Computed values

PBEsol run on BaFCl (P4/nmm), +2.25% biaxial strain parallel to (001), zero out-of-plane strain finished: hole mass (harmonic mean over directions) = 1.551 m_e, mean in-plane stress, positive in tension = 2.101 GPa
PET-OMAD-S (machine-learned potential) run on HfMoCO (P3m1) finished: lowest optical phonon at the zone centre (negative if imaginary) = 133.3 cm⁻¹
r2SCAN run on WS3 (tungsten(VI) sulfide) (Pm-3m), under biaxial strain of +2.4% in the (111) plane finished: volume = 25.9 Å³ per atom
PBE+U run on IrCoPt2O6 (Cmmm) finished: volume = 11.5 Å³ per atom
PBEsol run on MgZrO3 (magnesium zirconium trioxide) (P4mm) (remark: doubtful) finished: hole mass (harmonic mean over directions) = 1.525 m_e
PBEsol run on Zr2TiSiO8 (Cmmm), -3% strain along the [100] axis, no transverse cell relaxation finished: mean electron mass = 1.49 electron masses
PBE run on FeCo9 (P-6m2), +1.5% uniaxial deformation along [1-100] finished: lattice constant a = 2.513 Å, lattice constant c = 20.25 Å, density = 8.889 g/cm³, mean distance to the nearest neighbour = 2.465 Å, shortest distance from Co to its first shell of neighbours = 2.460 Å, longest distance from Co to its first shell of neighbours = 2.559 Å
optB88-vdW run on TaPtS4 (P2/m) finished: density of states within about 0.2 eV of the Fermi level = 0.567 states/eV per atom